| compound | space group | system | observed | method | remark | result |
|---|---|---|---|---|---|---|
| sodalite-type Sr4Al6WO16 | I-43m, cubic | p-type carriers | - | HSE06 with spin–orbit coupling | - | highest power factor over relaxation time (300 K) 5.2 ×10¹⁰ W/(m K² s); highest power factor over relaxation time (600 K) 11 ×10¹⁰ W/(m K² s); highest power factor over relaxation time (900 K) 14 ×10¹⁰ W/(m K² s) |
| MnTiS4 | P2/m, monoclinic | - | - | r2SCAN+rVV10 | has imaginary modes | most imaginary phonon frequency -76 cm-1 |
| ε-silver vanadium oxide | C2/m, monoclinic | conduction electrons | - | r2SCAN with spin–orbit coupling | The undoped crystal's own electrons and holes change the coefficient by 10 μV/K or more up to 10¹⁸ per cm³ at 600 K and up to 10¹⁹ at 900 K, and the second set's often at heavier doping and lower temperature too. Those values hang on the gap, and on giving electrons and holes the same relaxation time. r2SCAN usually makes a gap too narrow. HSE06 gives these bands a gap of 1.87 eV | Seebeck coefficient at 300 K (doping 1e+18 per cm³) -639 μV/K; Seebeck coefficient at 300 K (doping 1e+19 per cm³) -441 μV/K; Seebeck coefficient at 300 K (doping 1e+20 per cm³) -246 μV/K; Seebeck coefficient at 300 K (doping 1e+21 per cm³) -66 μV/K |
| Sc3InS6 | R3, rhombohedral | conduction electrons | - | r2SCAN with spin–orbit coupling | - | Seebeck coefficient at 900 K (doping 1e+18 per cm³) -734 μV/K; Seebeck coefficient at 900 K (doping 1e+19 per cm³) -535 μV/K; Seebeck coefficient at 900 K (doping 1e+20 per cm³) -337 μV/K; Seebeck coefficient at 900 K (doping 1e+21 per cm³) -141 μV/K |
| BaAu2SnS4 | I222, orthorhombic | at 600 K | - | r2SCAN+rVV10 | - | lattice thermal conductivity 0.62 W/(m K); isotopically pure lattice thermal conductivity 0.62 W/(m K); lattice thermal conductivity in 100 nm grains 0.54 W/(m K); lattice thermal diffusivity 0.39 mm²/s; isochoric heat capacity 1.56 MJ/(m³ K); heat capacity weighted anharmonic linewidth percent of frequency 7.4 |
| Ti2GeO6 | P42/mnm | electrons | - | r2SCAN with spin–orbit coupling | - | Seebeck coefficient at 900 K (doping 1e+18 per cm³) -714 μV/K; Seebeck coefficient at 900 K (doping 1e+19 per cm³) -515 μV/K; Seebeck coefficient at 900 K (doping 1e+20 per cm³) -319 μV/K; Seebeck coefficient at 900 K (doping 1e+21 per cm³) -138 μV/K |
| Sr2NbO3N | Cmcm, orthorhombic | p-type carriers | - | HSE06 with spin–orbit coupling | - | Seebeck coefficient at 900 K (doping 1e+18 per cm³) 625 μV/K; Seebeck coefficient at 900 K (doping 1e+19 per cm³) 427 μV/K; Seebeck coefficient at 900 K (doping 1e+20 per cm³) 230 μV/K; Seebeck coefficient at 900 K (doping 1e+21 per cm³) 62 μV/K |
| Ag3BiS3 | R3c | - | - | r2SCAN with spin–orbit coupling | The undoped crystal's own electrons and holes change the coefficient by 10 μV/K or more up to 10¹⁸ per cm³ at 900 K, and the second set's often at heavier doping and lower temperature too. Those values hang on the gap, and on giving electrons and holes the same relaxation time. r2SCAN usually makes a gap too narrow. HSE06 gives these bands a gap of 1.28 eV | undoped Seebeck coefficient with scattering by density of states (600 K) 551 μV/K; undoped Seebeck coefficient with scattering by density of states (900 K) 400 μV/K |
| Th2Re2Si2C | C2/m, monoclinic | - | - | r2SCAN with spin–orbit coupling | The undoped crystal's own electrons and holes change the coefficient by 10 μV/K or more up to 10²¹ per cm³ at 300 K, up to 10²¹ at 600 K and up to 10²¹ at 900 K, and the second set's often at heavier doping and lower temperature too. Those values, of which some even have their sign reversed, hang on the overlap, and on giving electrons and holes the same relaxation time. r2SCAN can close a real gap. HSE06 gives these bands no gap | undoped conductivity over relaxation time (best conducting, 300 K) 66 ×10¹⁸ per Ω m s; undoped conductivity over relaxation time (best conducting, 600 K) 75 ×10¹⁸ per Ω m s; undoped conductivity over relaxation time (best conducting, 900 K) 84 ×10¹⁸ per Ω m s; undoped conductivity over relaxation time (second, 300 K) 37 ×10¹⁸ per Ω m s; undoped conductivity over relaxation time (second, 600 K) 42 ×10¹⁸ per Ω m s; undoped conductivity over relaxation time (second, 900 K) 48 ×10¹⁸ per Ω m s |
| SrYAgSeS2 | Cmcm, orthorhombic | - | - | r²SCAN | - | strongest infrared line 161 cm-1; strongest infrared line's intensity 787 km/mol; total infrared intensity 1987 km/mol; highest polar longitudinal frequency 287 cm-1 |
| GeSi3O8 | P3221, trigonal | conduction electrons | - | r2SCAN with spin–orbit coupling | - | Seebeck coefficient at 900 K (doping 1e+18 per cm³) -558 μV/K; Seebeck coefficient at 900 K (doping 1e+19 per cm³) -361 μV/K; Seebeck coefficient at 900 K (doping 1e+20 per cm³) -175 μV/K |
| Bi2MgS4 | C2/m, monoclinic | - | - | r²SCAN | - | highest phonon frequency 347 cm-1; highest longitudinal phonon frequency at gamma 347 cm-1; mean phonon frequency 174 cm-1; Debye temperature of the mean phonon frequency 334 K; widest phonon gap 7 cm-1; zero point energy 32.3 meV/atom |
| anti-Ruddlesden–Popper Ba4As2O | - | conduction electrons | - | r2SCAN with spin–orbit coupling | The undoped crystal's own electrons and holes change the coefficient by 10 μV/K or more up to 10¹⁸ per cm³ at 900 K, and the second set's often at heavier doping and lower temperature too. Those values hang on the gap, and on giving electrons and holes the same relaxation time. r2SCAN usually makes a gap too narrow. HSE06 gives these bands a gap of 1.13 eV | Seebeck coefficient at 300 K (doping 1e+18 per cm³) -350 μV/K; Seebeck coefficient at 300 K (doping 1e+19 per cm³) -166 μV/K; Seebeck coefficient at 300 K (doping 1e+20 per cm³) -49 μV/K |
| TiGeO4 | P21/c, monoclinic | conduction electrons | - | r2SCAN with spin–orbit coupling | - | Seebeck coefficient at 600 K (doping 1e+18 per cm³) -662 μV/K; Seebeck coefficient at 600 K (doping 1e+19 per cm³) -465 μV/K; Seebeck coefficient at 600 K (doping 1e+20 per cm³) -274 μV/K; Seebeck coefficient at 600 K (doping 1e+21 per cm³) -128 μV/K |
| KCu2NbS4 | Ama2, orthorhombic | p-type carriers | - | HSE06 with spin–orbit coupling | - | highest power factor over relaxation time (300 K) 13 ×10¹⁰ W/(m K² s); highest power factor over relaxation time (600 K) 28 ×10¹⁰ W/(m K² s); highest power factor over relaxation time (900 K) 36 ×10¹⁰ W/(m K² s) |
| Ba2Mn2Sb2O | P63/mmc, hexagonal | - | - | r2SCAN+rVV10 | - | highest phonon frequency 600 cm-1; highest longitudinal phonon frequency at gamma 600 cm-1; mean phonon frequency 155 cm-1; Debye temperature of the mean phonon frequency 297 K; widest phonon gap 224 cm-1; zero point energy 28.8 meV/atom |
| Bi3(TeO6)(BO3) | P63, hexagonal | - | - | r²SCAN | - | powder d 3.70 pm/V; largest d with pump and harmonic polarised alike 6.91 pm/V; Miller ratio 0.070 pm/V |
| Cu2HgGeSe2S2 | C2, monoclinic | conduction electrons | - | r2SCAN with spin–orbit coupling | The undoped crystal's own electrons and holes change the coefficient by 10 μV/K or more up to 10¹⁸ per cm³ at 300 K, up to 10¹⁹ at 600 K and up to 10¹⁹ at 900 K, and the second set's often at heavier doping and lower temperature too. Those values hang on the gap, and on giving electrons and holes the same relaxation time. r2SCAN usually makes a gap too narrow. HSE06 gives these bands a gap of 0.74 eV | highest power factor over relaxation time (300 K) 2.7 ×10¹⁰ W/(m K² s); highest power factor over relaxation time (600 K) 9.4 ×10¹⁰ W/(m K² s); highest power factor over relaxation time (900 K) 19 ×10¹⁰ W/(m K² s) |
| SrGeSe2 | Pmc21, orthorhombic | conduction electrons | - | r2SCAN with spin–orbit coupling | The undoped crystal's own electrons and holes change the coefficient by 10 μV/K or more up to 10¹⁸ per cm³ at 900 K, and the second set's often at heavier doping and lower temperature too. Those values hang on the gap, and on giving electrons and holes the same relaxation time. r2SCAN usually makes a gap too narrow. HSE06 gives these bands a gap of 1.07 eV | highest power factor over relaxation time (with a coefficient of at least 100 microvolt per K, 300 K) 3.1 ×10¹⁰ W/(m K² s); highest power factor over relaxation time (with a coefficient of at least 100 microvolt per K, 600 K) 8.6 ×10¹⁰ W/(m K² s); highest power factor over relaxation time (with a coefficient of at least 100 microvolt per K, 900 K) 20 ×10¹⁰ W/(m K² s) |
| TaV4W | F-43m, cubic | - | - | PBEsol with spin–orbit coupling | - | phonon-limited resistivity at 300 K 13.0 μΩ cm |
| C6H12CaO14P2 | P-1, triclinic | - | - | r2SCAN+rVV10 | without LO-TO splitting | top optical phonon 3620 cm-1 |
| rock-salt manganese monoxide | Fm-3m, cubic | at 300 K | thermal conductivity = 11.8 W/(m K) (manganosite, 298 K) | r2SCAN+U | - | lattice thermal conductivity 14 W/(m K); isotopically pure lattice thermal conductivity 14 W/(m K); lattice thermal conductivity in 100 nm grains 8.2 W/(m K); lattice thermal diffusivity 4.4 mm²/s; isochoric heat capacity 3.26 MJ/(m³ K); heat capacity weighted anharmonic linewidth percent of frequency 4.2 |
| scheelite-type neodymium(III) arsenate | - | at 300 K | - | r²SCAN | - | frequency below which heat is carried (50%) 69 cm-1; frequency below which heat is carried (90%) 185 cm-1 |
| Zr3AlN | Cmcm, orthorhombic | - | - | r²SCAN | - | rms displacement along one axis at 0 K (Zr) 0.034 Å; rms displacement along one axis at 0 K (Al) 0.050 Å; rms displacement along one axis at 0 K (N) 0.053 Å |